Crystal, Symmetry, Case, Functional, Remark, Result
monoclinic HfO2, P21/c, "W on Hf's site, net spin 2 μB at charge -2 and 1 μB at charge -3, in a metastable form at charge -3", HISS + one-dimensional multiphonon theory with HSE06 coupling, "one charge is never the lowest (negative U); the same atoms are lower as another defect; such values missed their lab check badly, and real capture can be far faster", "direct multiphonon electron capture cross-section at 300 K, charge state -2 1.5e-22 cm²"
4H-silicon carbide, #186, "nearest-neighbor As_Si–Vac_C pair, hh configuration (C at an h site, Si at an h site), magnetic moment 1 μB in charge state +2 and 0 μB in charge state +1", HSE06 + one-dimensional multiphonon theory, "other routes probably dominate; depends on where the coupling is taken; such values missed their lab check badly, and real capture can be far faster", "direct non-radiative multiphonon capture cross-section for holes at 300 K, defect initially in charge state +1 2.1e-20 cm²; direct non-radiative multiphonon capture cross-section for holes at 150 K, defect initially in charge state +1 2.5e-21 cm²; direct non-radiative multiphonon capture cross-section for holes at 450 K, defect initially in charge state +1 6.5e-20 cm²; hole capture coefficient C_p at 300 K by direct multiphonon capture, initial charge state +1 1.9e-13 cm³/s; activation energy of the hole capture cross section near 300 K for charge state +1 0.08 eV"
wurtzite gallium nitride, #186, "W_Ga defect, M_tot = 0 μ_B at q = +3, M_tot = 1 μ_B at q = +2", r2SCAN + one-dimensional multiphonon theory with HSE06 coupling, "other routes probably dominate; the repulsion is overstated; such values missed their lab check badly, and real capture can be far faster", "direct non-radiative multiphonon capture cross-section for holes at 300 K, defect initially in charge state +2 5.9e-22 cm²"
diamond cubic silicon, #227, "nearest-neighbor C_Si–H_i pair, M_tot = 1 μ_B at q = 0, M_tot = 0 μ_B at q = -1", HSE06 + one-dimensional multiphonon theory, "such values missed their lab check badly, and real capture can be far faster", "direct multiphonon electron capture cross-section at 300 K, charge state 0 1.7e-14 cm²; direct multiphonon electron capture cross-section at 150 K, charge state 0 2.9e-14 cm²; direct multiphonon electron capture cross-section at 450 K, charge state 0 1.2e-14 cm²; direct multiphonon electron capture coefficient at 300 K for the defect in charge state 0 3.6e-07 cm³/s; thermal activation energy of σ_n near 300 K, electron capture at q = 0 -0.02 eV"
β-silicon nitride, -, "Ir_Si defect, M_tot = 1 μ_B at q = -4, M_tot = 0 μ_B at q = -5", DD-r2SCAN + one-dimensional multiphonon theory with HSE06 coupling, "an unsure charge correction; the repulsion is overstated; such values missed their lab check badly, and real capture can be far faster", "direct multiphonon electron capture cross-section at 300 K, charge state -4 1.2e-24 cm²"